DFT results

anisotropic Eliashberg theory in r²SCAN predicts that Ru4Rh5 in I4/mmm has a superconducting temperature by anisotropic Eliashberg theory in r2SCAN, with any correction for spin-orbit coupling of 1.2 K.
anisotropic Eliashberg theory in r²SCAN predicts that NdRhCu in Pnma (spin-orbit: if heavy) has a superconducting temperature by anisotropic Eliashberg theory in r2SCAN, with any correction for spin-orbit coupling of 0.0 K.
anisotropic Eliashberg theory in r²SCAN gives ZrIn in P4/mmm a superconducting temperature by anisotropic Eliashberg theory in r2SCAN, with any correction for spin-orbit coupling of 0.2 K.
anisotropic Eliashberg theory in r²SCAN gives Sr2Ni3Si2 in Pmma a superconducting temperature by anisotropic Eliashberg theory in r2SCAN, with any correction for spin-orbit coupling of 1.5 K.
anisotropic Eliashberg theory in r²SCAN gives ZrNb2Al4 in I4/mmm a superconducting temperature by anisotropic Eliashberg theory in r2SCAN, with any correction for spin-orbit coupling of 0.0 K.
anisotropic Eliashberg theory in r²SCAN gives Sr3Mg6In5 in Immm a superconducting temperature by anisotropic Eliashberg theory in r2SCAN, with any correction for spin-orbit coupling of 1.5 K.
anisotropic Eliashberg theory in r²SCAN predicts that Nb2NiSi2 in Immm has a superconducting temperature by anisotropic Eliashberg theory in r2SCAN, with any correction for spin-orbit coupling of 0.0 K.
anisotropic Eliashberg theory in r²SCAN predicts that Sc5As4S in Immm has a superconducting temperature by anisotropic Eliashberg theory in r2SCAN, with any correction for spin-orbit coupling of 0.0 K.
anisotropic Eliashberg theory in r²SCAN gives Y4ZnS3 in I4/mmm a superconducting temperature by anisotropic Eliashberg theory in r2SCAN, with any correction for spin-orbit coupling of 0.0 K.
anisotropic Eliashberg theory in r²SCAN gives Ti3InC4 in Pm-3m a superconducting temperature by anisotropic Eliashberg theory in r2SCAN, with any correction for spin-orbit coupling of 1.5 K.
anisotropic Eliashberg theory in r²SCAN predicts that Sc5O7 in C2/m (spin-orbit: if heavy) has a superconducting temperature by anisotropic Eliashberg theory in r2SCAN, with any correction for spin-orbit coupling of 1.4 K.
anisotropic Eliashberg theory in r²SCAN gives Ca2Rh3Ge in R-3m a superconducting temperature by anisotropic Eliashberg theory in r2SCAN, with any correction for spin-orbit coupling of 0.3 K.
anisotropic Eliashberg theory in r²SCAN predicts that MgPd2In3 in P-4m2 (spin-orbit: if heavy) has a superconducting temperature by anisotropic Eliashberg theory in r2SCAN, with any correction for spin-orbit coupling of 0.0 K.
anisotropic Eliashberg theory in r²SCAN predicts that Ca3Ga4 in Immm has a superconducting temperature by anisotropic Eliashberg theory in r2SCAN, with any correction for spin-orbit coupling of 0.5 K.
anisotropic Eliashberg theory in r²SCAN gives Ti4NbGe3 in P-31m (spin-orbit: if heavy) a superconducting temperature by anisotropic Eliashberg theory in r2SCAN, with any correction for spin-orbit coupling of 0.4 K.
anisotropic Eliashberg theory in r²SCAN predicts that InTi3N2 in P63/mmc has a superconducting temperature by anisotropic Eliashberg theory in r2SCAN, with any correction for spin-orbit coupling of 8.2 K.